Simulation summary

crystal; symmetry; method; remark; result; experiment
Rb2MgO2; Ibam, No. 72; HSE06; -; calculated direct band gap 4.52 eV; -
Zn3TeO6; R-3, No. 148; HSE06; -; "calculated direct band gap 3.50 eV; calculated band gap in the presence of spin-orbit coupling 3.34 eV"; -
CsAuUSe3; Cmcm, No. 63; HSE06; -; calculated direct band gap 2.10 eV; -
Hf2O2SeS; P21, No. 4; HSE06; -; calculated direct band gap 4.30 eV; -
Cs2Mg4SiF14; C2/m, No. 12; HSE06; -; calculated direct band gap 9.26 eV; -
Ba4Sc2Si2O11; R-3m, No. 166; HSE06; -; "calculated direct band gap 5.91 eV; mass density 5.28 g/cm³; E_hull (compound itself excluded from the hull) 14 meV per atom"; -
ZnB4N4; P31m; HSE06; -; calculated direct band gap 1.36 eV; -
LaGeSe3; P21/c, No. 14; HSE06; -; "calculated direct band gap 2.50 eV; calculated band gap in the presence of spin-orbit coupling 2.24 eV"; -
Cu2HgGeTe2Se2; C2; HSE06; -; calculated direct band gap 0.42 eV; -
Mg4As2Te; Fd-3m, No. 227; HSE06; -; "calculated direct band gap 1.87 eV; calculated band gap in the presence of spin-orbit coupling 1.76 eV"; -
Gd3O(CO3)3(OH); R3, No. 146; HSE06; -; "calculated direct band gap 6.67 eV; mass density 5.56 g/cm³; E_hull (compound itself excluded from the hull) 43 meV per atom"; -
Be2GeSiP4; I-4; HSE06; -; "calculated direct band gap 1.93 eV; calculated band gap in the presence of spin-orbit coupling 1.55 eV"; -
LiSr4BiTe3; P-3m1; HSE06; -; "calculated direct band gap 2.10 eV; calculated band gap in the presence of spin-orbit coupling 0.66 eV"; -
TmAgS2; I41md; HSE06; 4f levels left out; calculated direct band gap 3.20 eV; -
K7AsTeS; P63mc, No. 186; r²SCAN+rVV10; -; calculated direct band gap 0.90 eV; -
MgScO(BO3); Pmc21, No. 26; HSE06; -; calculated direct band gap 5.38 eV; -
InAlS3; P61; HSE06; -; "calculated direct band gap 2.86 eV; mass density 3.14 g/cm³; E_hull (compound itself excluded from the hull) 30 meV per atom"; -
Li2ZrN2; P-3m1, No. 164; HSE06; -; "calculated direct band gap 3.54 eV; calculated band gap in the presence of spin-orbit coupling 2.76 eV"; -
ErCuO2; P63/mmc, No. 194; HSE06; 4f levels left out; calculated direct band gap 4.08 eV; -
rock-salt MgSe; Fm-3m, No. 225; HSE06; -; "calculated direct band gap 3.59 eV; calculated band gap in the presence of spin-orbit coupling 2.52 eV"; MgSe (zinc blende, F-43m): band gap 4.05 eV (300 K)
HgBeS2; I-42d, No. 122; HSE06; -; "calculated direct band gap 2.49 eV; calculated band gap in the presence of spin-orbit coupling 2.49 eV"; -
Li2MgHf2N4; P3m1, No. 156; HSE06; -; "calculated direct band gap 2.39 eV; calculated band gap in the presence of spin-orbit coupling 1.34 eV"; -
Rb2Ti2O5; C2/m, No. 12; r2SCAN; -; calculated direct band gap 4.17 eV; -
4H-GaAs; -; r2SCAN; -; calculated direct band gap 0.93 eV; GaAs (F-43m): band gap 1.43 eV (bulk)